- Ba2ZrTiN4 (P4mm), +2.4% biaxial strain in the (001) plane, other dimensions held: MACE-MPA-0 (machine-learned potential) energy relative to the unstrained cell 15.89 meV/atom, mean in-plane stress, positive in tension 5.708 GPa
- Cd3Zn2Se2Te3 (Imm2), +2% biaxial strain in the (010) plane, other dimensions held: DFT-PBEsol energy relative to the unstrained cell 7.687 meV/atom, mean in-plane stress, positive in tension 2.031 GPa
- rhombohedral Ca3SiO5 (R3m), -3.6% biaxial strain in the (10-10) plane: DFT-r2SCAN energy relative to the unstrained cell 23.08 meV/atom, mean in-plane stress, positive in tension -7.901 GPa
- Ga2AlN3 (I-4m2), (110) in-plane biaxial strain of -2.25%: SevenNet-0 (machine-learned potential) energy relative to the unstrained cell 8.600 meV/atom, mean in-plane stress, positive in tension -5.518 GPa
- CsNaSeF6 (P312), under biaxial strain of +2% in the (0001) plane, other dimensions fixed: DFT (LDA) energy relative to the unstrained cell 2.863 meV/atom, mean in-plane stress, positive in tension 1.176 GPa
- GaAl4N2P3 (I-4m2), (001) in-plane biaxial strain of +0.8%: PET-OMat-S (machine-learned potential) energy relative to the unstrained cell 0.884 meV/atom, mean in-plane stress, positive in tension 1.127 GPa
- InAl3AsSb3 (Cm), under biaxial strain of +3% in the (001) plane, other dimensions fixed: r2SCAN+D4 energy relative to the unstrained cell 20.37 meV/atom, mean in-plane stress, positive in tension 3.561 GPa
- LiScSn2O6 (R3), -2.4% uniaxial strain along [0001]: DFT-PBEsol energy relative to the unstrained cell 3.694 meV/atom, uniaxial stress, positive in tension -4.249 GPa
- GaAl2P2Sb (I-4m2), under uniaxial strain of -2.4% in the [001] direction: rSCAN energy relative to the unstrained cell 3.416 meV/atom, uniaxial stress, positive in tension -1.910 GPa
- zinc metatitanate (P-1), (001) in-plane biaxial strain of +2%: rigid-ion Morse (force field) energy relative to the unstrained cell 4.209 meV/atom, mean in-plane stress, positive in tension 2.327 GPa
- c-boron nitride, applied [110]–[001] shear of +1.5%: DFT-r2SCAN energy relative to the unstrained cell 1.929 meV/atom, shear stress 6.992 GPa
- MgCu2GeSe4 (I-42m), +3% uniaxial strain along [001], other dimensions held: DFT-PBEsol energy relative to the unstrained cell 4.796 meV/atom, uniaxial stress, positive in tension 2.255 GPa